First-principles data

Within DFT-HSE06, Tl$_{3}$OCl in Pm$\bar{3}$m, no. 221 is found to have a total magnetic moment per atom of 0.00 Bohr magnetons per atom.

lutetium silver cadmium selenide (LuAgCdSe$_{3}$) in Imm2, no. 44 was studied in r²SCAN+rVV10, where its total magnetic moment per atom equals 0.00 Bohr magnetons per atom.

niobium palladium sulfide (Nb$_{2}$Pd$_{3}$S$_{8}$) in Pbam, no. 55 was studied in DFT-r2SCAN, where its total magnetic moment per atom equals 0.00 Bohr magnetons per atom.

the Ba-Mg-In compound BaMgIn$_{3}$ in I$\bar{4}$m2, no. 119 was studied in r²SCAN+rVV10, where its total magnetic moment per atom equals 0.00 Bohr magnetons per atom.

Within DFT-r2SCAN, the Na-Tm-Hg-Tl compound Na$_{2}$TmHg$_{2}$Tl$_{3}$ in Cmcm, no. 63 (remark: 4f moments left out) is found to have a total magnetic moment per atom of 0.00 Bohr magnetons per atom.

Tl$_{2}$AsF$_{5}$ in Fmm2, no. 42 was studied in r²SCAN+rVV10, where its total magnetic moment per atom equals 0.00 Bohr magnetons per atom.

Within DFT-r2SCAN, HfSbTe in Immm, no. 71 is found to have a total magnetic moment per atom of 0.00 Bohr magnetons per atom.

Within DFT-r2SCAN, Sc3Mg3RhPd2 in P-62m is found to have a total magnetic moment per atom of 0.00 Bohr magnetons per atom.

Within DFT-r2SCAN, yttrium cobalt beryllium silicide (YCo$_{2}$BeSi) in P4/mmm, no. 123 is found to have a total magnetic moment per atom of 0.00 Bohr magnetons per atom.

hafnium tantalum gallium hydride (Hf$_{3}$Ta$_{2}$Ga$_{3}$H) in P6$_{3}$/mcm, no. 193 was studied in DFT-r2SCAN, where its total magnetic moment per atom equals 0.00 Bohr magnetons per atom.

Within HSE06+D3, GaSeBr in R3m, no. 160 is found to have a total magnetic moment per atom of 0.00 Bohr magnetons per atom.

the Ra-Au-Hg compound Ra$_{2}$AuHg in Fm$\bar{3}$m, no. 225 was studied in DFT-r2SCAN, where its total magnetic moment per atom equals 0.00 Bohr magnetons per atom.